scheelite ZrGeO4 by DD-r2SCANH with spin-orbit coupling => bandgap difference (lowest direct − fundamental, DD-r2SCANH) 0.16 eV
orthorhombic LaScO3 in Pnma by DD-r2SCANH with spin-orbit coupling => bandgap difference (lowest direct − fundamental, DD-r2SCANH) 0.00 eV
cubic CdPbS2 in Fd-3m by DD-r2SCANH with spin-orbit coupling => bandgap difference (lowest direct − fundamental, DD-r2SCANH) 0.26 eV
monoclinic Al6Zn3SiP4Se8 in P2 by DD-r2SCANH with spin-orbit coupling => bandgap difference (lowest direct − fundamental, DD-r2SCANH) 0.00 eV
triclinic HfTl4S4 in P-1 by DD-r2SCANH with spin-orbit coupling => bandgap difference (lowest direct − fundamental, DD-r2SCANH) 0.08 eV
rhombohedral HgSnB2O6 in R-3 by DD-r2SCANH with spin-orbit coupling => bandgap difference (lowest direct − fundamental, DD-r2SCANH) 0.23 eV
monoclinic CdAg2SiSeS3 in Cm by DD-r2SCANH with spin-orbit coupling => bandgap difference (lowest direct − fundamental, DD-r2SCANH) 0.15 eV
rhombohedral Be3P2O8 in R3 by DD-r2SCANH => bandgap difference (lowest direct − fundamental, DD-r2SCANH) 0.00 eV
BaAg2TiS4 in I222 by DD-r2SCANH with spin-orbit coupling => bandgap difference (lowest direct − fundamental, DD-r2SCANH) 0.00 eV
tetragonal In2CuPSe2 in I-4m2 by DD-r2SCANH with spin-orbit coupling => bandgap difference (lowest direct − fundamental, DD-r2SCANH) 0.00 eV
orthorhombic CdLu2Se4 in Pnma by DD-r2SCANH with spin-orbit coupling => bandgap difference (lowest direct − fundamental, DD-r2SCANH) 0.00 eV
RbCu2PaS4 in C2/m by DD-r2SCANH with spin-orbit coupling => bandgap difference (lowest direct − fundamental, DD-r2SCANH) 0.23 eV